Al(111)/Al0.67Sc0.33N(0001)/W(110) capacitor, listed top to bottom, with wurtzite Al0.67Sc0.33N, short-circuited, 8 cation planes thick, ordered alloy with zigzag chains of the rarer cation, bcc W and fcc Al strained to fit the film, abrupt single-domain model, polarized toward the top interface by PBEsol on r²SCAN+rVV10 geometries (remark: not checked against measurements) → out-of-plane E-field in the film (negative if depolarizing) 1.0 MV/cm
a shorted capacitor of polar (Pca21) Hf0.5Zr0.5O2 (001) between Ti-ended TiN(111) electrodes, 8 cation planes thick, ordered alloy, rock-salt TiN strained to fit the film, abrupt single-domain model, polarization counted from cubic fluorite, with 1/6 O added for each outermost cation at its top interface, polarized toward the top interface by LDA on r²SCAN+rVV10 geometries (remark: not checked against measurements; sensitive to spin) → out-of-plane E-field in the film (negative if depolarizing) -0.9 MV/cm